Computed values

| Formula | System | Theory | Remark | ΔE_B(Ga 1s, initial state) with respect to the pristine-film Ga average [eV] | Initial-state Ga 1s core-level shift (CLS) from the same atom's binding energy in the pristine structure [eV] |
|---|---|---|---|---|---|
| amorphous In-Ga-Zn oxide (In:Ga:Zn = 10:1:1) | Ga atom (bonded to 4 O; 3.91 Å from the defect) at an O vacancy (charge +2; the missing O was bonded to 4 In; nearest metals In at 2.2 Å, In at 2.4 Å, In at 2.7 Å, In at 2.8 Å and In at 3.5 Å) | DFT (r2SCAN) | not checked against measurements; a learned potential made the glass; without the cell's charged background, about 0.2 eV higher per unit of positive charge; with the core hole its sign may differ | 0.08 | 0.04 |
| non-crystalline In-Ga oxide of metal composition In:Ga = 1:5 | Ga atom (bonded to 5 O; to 4 O without the defect; 3.12 Å from the defect) at an O vacancy (charge +2; the missing O was bonded to 3 Ga; nearest metals Ga at 1.6 Å, Ga at 2.4 Å, Ga at 3.1 Å, In at 3.3 Å and Ga at 3.6 Å) | DFT (r2SCAN) | not checked against measurements; a learned potential made the glass; includes a lasting rearrangement of the glass; without the cell's charged background, about 0.2 eV higher per unit of positive charge; with the core hole its sign may differ | 0.37 | 0.32 |
| a-InGaZnO (In:Ga:Zn = 1:3:2) | Ga atom (neighbours O at 1.82, 1.86 and 1.90 Å; H at 1.60 Å; nearest metal In at 2.97 Å; 1.6 Å from the defect) at an O vacancy holding one H (charge -1; as H on metal; the missing O was bonded to 2 In, 1 Ga and 1 Zn; nearest metals Ga at 2.1 Å, In at 2.2 Å, Zn at 2.2 Å, In at 2.4 Å and Zn at 3.2 Å) | DFT (r2SCAN) | not checked against measurements; a learned potential made the glass; it may ionize in a larger cell; metals trap two of the electrons, and in HSE06 such forms are almost never as stable as charge +1; without the cell's charged background, about 0.2 eV higher per unit of positive charge; with the core hole its sign may differ | 0.07 | -0.12 |
| a-InGaZnO (In:Ga:Zn = 5:1:6) | Ga atom (bonded to 5 O; 2.82 Å from the defect) at an O vacancy with one H 2.7 Å away (charge -1; as H on metal; the missing O was bonded to 2 In and 2 Zn; the metals nearest to the vacant site are In at 1.7 Å, Zn at 1.9 Å, In at 2.0 Å, Zn at 2.7 Å and Ga at 3.6 Å) | DFT (r2SCAN) | not checked against measurements; a learned potential made the glass; it may ionize in a larger cell; metals trap two of the electrons, and in HSE06 such forms are almost never as stable as charge +1; without the cell's charged background, about 0.2 eV higher per unit of positive charge; with the core hole its sign may differ | -0.34 | 0.00 |
| a-InGaZnO (In:Ga:Zn = 1:1:2) | Ga atom (bonded to 5 O; 3.32 Å from the defect) at an O vacancy (charge +2; the missing O was bonded to 4 In; nearest metals In at 2.3 Å, In at 2.4 Å, In at 2.4 Å, Zn at 2.8 Å and In at 3.3 Å) | DFT (r2SCAN) | not checked against measurements; a learned potential made the glass; includes a lasting rearrangement of the glass; without the cell's charged background, about 0.2 eV higher per unit of positive charge; with the core hole its sign may differ | 0.35 | 0.20 |
| non-crystalline Ga-Zn oxide of metal composition Ga:Zn = 1:5 | Ga atom (bonded to 4 O; 3.70 Å from the defect) at an O vacancy holding two H (charge 0; as two H on metals; the missing O was bonded to 4 Zn; nearest metals Zn at 1.6 Å, Zn at 2.1 Å, Zn at 2.1 Å, Zn at 2.7 Å and Zn at 3.5 Å) | DFT (r2SCAN) | not checked against measurements; a learned potential made the glass; includes a lasting rearrangement of the glass; with the core hole its sign may differ | 0.07 | 0.18 |
| non-crystalline Ga-Zn oxide of metal composition Ga:Zn = 5:1 | Ga atom (bonded to 4 O; 2.74 Å from the defect) at interstitial H (charge +1; as a hydroxyl; nearest metals Ga at 2.4 Å, Ga at 2.5 Å, Ga at 2.7 Å, Ga at 3.1 Å and Ga at 3.4 Å) | DFT (r2SCAN) | not checked against measurements; a learned potential made the glass; includes a lasting rearrangement of the glass; without the cell's charged background, about 0.2 eV higher per unit of positive charge; with the core hole its sign may differ | 0.37 | -0.14 |
| a-InGaZnO (In:Ga:Zn = 4:1:1) | Ga atom (bonded to 4 O; 3.91 Å from the defect) at an O vacancy with one H 4.1 Å away (charge -1; as H on metal; the missing O was bonded to 3 In and 1 Ga; the metals nearest to the vacant site are In at 1.6 Å, In at 1.7 Å, In at 2.5 Å, In at 3.3 Å and In at 3.4 Å) | DFT (r2SCAN) | not checked against measurements; a learned potential made the glass; it may ionize in a larger cell; metals trap two of the electrons, and in HSE06 such forms are almost never as stable as charge +1; without the cell's charged background, about 0.2 eV higher per unit of positive charge; with the core hole its sign may differ | 0.05 | 0.03 |
| a-InGaZnO (In:Ga:Zn = 3:2:1) | Ga atom (bonded to 5 O; 2.56 Å from the defect) at interstitial H (charge -1; as a hydroxyl; nearest metals Ga at 2.6 Å, In at 2.7 Å, In at 2.8 Å, In at 3.0 Å and In at 3.4 Å) | DFT (r2SCAN) | not checked against measurements; a learned potential made the glass; it may ionize in a larger cell; metals trap two of the electrons, and in HSE06 such forms are almost never as stable as charge +1; without the cell's charged background, about 0.2 eV higher per unit of positive charge; with the core hole its sign may differ | 0.16 | 0.05 |
| non-crystalline In-Ga oxide of metal composition In:Ga = 3:1 | Ga atom (bonded to 4 O; 2.30 Å from the defect) at an O vacancy (charge +2; the missing O was bonded to 2 In and 2 Ga; nearest metals Ga at 2.3 Å, In at 2.3 Å, Ga at 2.4 Å, In at 2.6 Å and Ga at 3.4 Å) | DFT (r2SCAN) | not checked against measurements; a learned potential made the glass; includes a lasting rearrangement of the glass; without the cell's charged background, about 0.2 eV higher per unit of positive charge; with the core hole its sign may differ | 0.42 | 0.53 |
| amorphous In-Ga-Zn oxide (In:Ga:Zn = 1:4:1) | Ga atom (bonded to 4 O; to 5 O without the defect; 3.56 Å from the defect) at an O vacancy holding one H (charge -1; as H on metal; the missing O was bonded to 2 Ga and 1 Zn; nearest metals Ga at 1.3 Å, Ga at 1.7 Å, Zn at 2.1 Å, Ga at 3.0 Å and Ga at 3.5 Å) | DFT (r2SCAN) | not checked against measurements; a learned potential made the glass; metals trap two of the electrons, and in HSE06 such forms are almost never as stable as charge +1; without the cell's charged background, about 0.2 eV higher per unit of positive charge; with the core hole its sign may differ | 0.32 | -0.20 |
| amorphous Ga2O3 (a-Ga2O3) | Ga atom (bonded to 5 O; to 4 O without the defect; 2.79 Å from the defect) at an O vacancy holding one H (charge +1; as H on metal; the missing O was bonded to 3 Ga; nearest metals Ga at 1.6 Å, Ga at 2.8 Å, Ga at 3.0 Å, Ga at 3.1 Å and Ga at 3.3 Å) | DFT (r2SCAN) | not checked against measurements; a learned potential made the glass; without the cell's charged background, about 0.2 eV higher per unit of positive charge; with the core hole its sign may differ | 0.20 | 0.09 |
| amorphous In-Ga oxide (In:Ga = 2:1) | Ga atom (bonded to 5 O; 3.13 Å from the defect) at interstitial H (charge +1; as a hydroxyl; nearest metals In at 2.4 Å, In at 2.4 Å, In at 3.0 Å, Ga at 3.1 Å and Ga at 3.1 Å) | DFT (r2SCAN) | not checked against measurements; a learned potential made the glass; without the cell's charged background, about 0.2 eV higher per unit of positive charge; with the core hole its sign may differ | -0.25 | -0.17 |
| amorphous In-Ga oxide (In:Ga = 1:2) | Ga atom (neighbours O at 1.79, 1.83, 1.86 and 1.90 Å; nearest metal Ga at 2.92 Å; 2.4 Å from the defect) at interstitial H (charge +1; as a hydroxyl; nearest metals Ga at 2.4 Å, Ga at 2.4 Å, Ga at 3.0 Å, Ga at 3.1 Å and In at 3.4 Å) | DFT (r2SCAN) | not checked against measurements; a learned potential made the glass; without the cell's charged background, about 0.2 eV higher per unit of positive charge; with the core hole its sign may differ | 0.49 | 0.76 |
| non-crystalline Ga-Zn oxide of metal composition Ga:Zn = 1:1 | Ga atom (neighbours O at 1.83, 1.89 and 1.90 Å; H at 1.62 Å; nearest metal Zn at 2.85 Å; 1.62 Å from the defect) at an O vacancy holding one H (charge +1; as H on metal; the missing O was bonded to 2 Ga and 2 Zn; nearest metals Ga at 1.8 Å, Ga at 2.1 Å, Zn at 2.4 Å, Zn at 2.4 Å and Zn at 3.5 Å) | DFT (r2SCAN) | not checked against measurements; a learned potential made the glass; without the cell's charged background, about 0.2 eV higher per unit of positive charge; with the core hole its sign may differ | 0.40 | 0.29 |
| a-InGaZnO (In:Ga:Zn = 2:1:3) | Ga atom (bonded to 4 O; 3.76 Å from the defect) at an O vacancy holding one H (charge -1; as H on metal; the missing O was bonded to 2 In and 1 Ga; nearest metals In at 1.9 Å, Ga at 1.9 Å, In at 2.4 Å, Zn at 2.6 Å and Zn at 3.3 Å) | DFT (r2SCAN) | not checked against measurements; a learned potential made the glass; it may ionize in a larger cell; metals trap two of the electrons, and in HSE06 such forms are almost never as stable as charge +1; without the cell's charged background, about 0.2 eV higher per unit of positive charge; with the core hole its sign may differ | -0.20 | -0.06 |
| a-InGaZnO (In:Ga:Zn = 2:3:1) | Ga atom (bonded to 5 O; 3.12 Å from the defect) at interstitial H (charge -1; as H on metal; nearest metals In at 1.9 Å, In at 1.9 Å, In at 2.8 Å, Ga at 3.0 Å and Ga at 3.1 Å) | DFT (r2SCAN) | not checked against measurements; a learned potential made the glass; usually not the lowest form at this charge; includes a lasting rearrangement of the glass; without the cell's charged background, about 0.2 eV higher per unit of positive charge; with the core hole its sign may differ | -0.02 | 0.02 |
| non-crystalline InGaZnO4 formed by cooling at 270 kelvin per picosecond | Ga atom (bonded to 4 O; 3.14 Å from the defect) at an O vacancy (charge +2; the missing O was bonded to 1 In and 2 Ga; nearest metals Ga at 2.0 Å, In at 2.1 Å, In at 2.8 Å, Ga at 3.0 Å and Ga at 3.1 Å) | DFT (r2SCAN) | not checked against measurements; a learned potential made the glass; without the cell's charged background, about 0.2 eV higher per unit of positive charge; with the core hole its sign may differ | 0.41 | 0.11 |
| non-crystalline Ga-Zn oxide of metal composition Ga:Zn = 2:1 | Ga atom (bonded to 5 O; to 4 O without the defect; 3.68 Å from the defect) at an O vacancy with one H 3.6 Å away (charge -1; as H on metal; the missing O was bonded to 2 Ga and 1 Zn; the metals nearest to the vacant site are Ga at 1.5 Å, Ga at 1.6 Å, Zn at 2.1 Å, Ga at 3.2 Å and Ga at 3.2 Å) | DFT (r2SCAN) | not checked against measurements; a learned potential made the glass; metals trap two of the electrons; includes a lasting rearrangement of the glass; without the cell's charged background, about 0.2 eV higher per unit of positive charge; with the core hole its sign may differ | -0.32 | -0.64 |
| amorphous In-Ga-Zn oxide (In:Ga:Zn = 5:1:3) | Ga atom (bonded to 4 O; 3.63 Å from the defect) at interstitial H (charge -1; as H on metal; nearest metals Zn at 1.7 Å, In at 1.9 Å, Zn at 2.5 Å, Ga at 2.9 Å and In at 3.2 Å) | DFT (r2SCAN) | not checked against measurements; a learned potential made the glass; usually not the lowest form at this charge; without the cell's charged background, about 0.2 eV higher per unit of positive charge; with the core hole its sign may differ | 0.13 | 0.02 |
| non-crystalline Ga-Zn oxide of metal composition Ga:Zn = 1:2 | Ga atom (bonded to 4 O; 3.14 Å from the defect) at interstitial H (charge -1; as H on metal; nearest metals Ga at 1.6 Å, Zn at 1.7 Å, Zn at 2.8 Å, Ga at 3.1 Å and Zn at 3.4 Å) | DFT (r2SCAN) | not checked against measurements; a learned potential made the glass; usually not the lowest form at this charge; includes a lasting rearrangement of the glass; without the cell's charged background, about 0.2 eV higher per unit of positive charge; with the core hole its sign may differ | -0.04 | -0.25 |
| a-InGaZnO (In:Ga:Zn = 2:1:2) | Ga atom (bonded to 4 O; 3.60 Å from the defect) at interstitial H (charge +1; as a hydroxyl; nearest metals In at 2.6 Å, Zn at 2.7 Å, In at 2.7 Å, Ga at 2.7 Å and In at 3.0 Å) | DFT (r2SCAN) | not checked against measurements; a learned potential made the glass; without the cell's charged background, about 0.2 eV higher per unit of positive charge; with the core hole its sign may differ | -0.05 | 0.01 |
| a-InGaZnO (In:Ga:Zn = 1:2:1) | Ga atom (bonded to 4 O; 3.48 Å from the defect) at an O vacancy holding one H (charge +1; as H on metal; the missing O was bonded to 1 In and 2 Ga; nearest metals Ga at 1.8 Å, Ga at 2.2 Å, In at 3.3 Å, In at 3.4 Å and Ga at 3.5 Å) | DFT (r2SCAN) | not checked against measurements; a learned potential made the glass; without the cell's charged background, about 0.2 eV higher per unit of positive charge; with the core hole its sign may differ | 0.06 | -0.19 |
| a-InGaZnO (In:Ga:Zn = 3:1:2) | Ga atom (bonded to 5 O; to 4 O without the defect; 3.99 Å from the defect) at an O vacancy holding one H (charge -1; as H on metal; the missing O was bonded to 1 In and 3 Zn; nearest metals Zn at 1.7 Å, Zn at 1.9 Å, In at 2.0 Å, Zn at 2.1 Å and Zn at 3.3 Å) | DFT (r2SCAN) | not checked against measurements; a learned potential made the glass; it may ionize in a larger cell; metals trap two of the electrons, and in HSE06 such forms are almost never as stable as charge +1; without the cell's charged background, about 0.2 eV higher per unit of positive charge; with the core hole its sign may differ | -0.42 | -0.21 |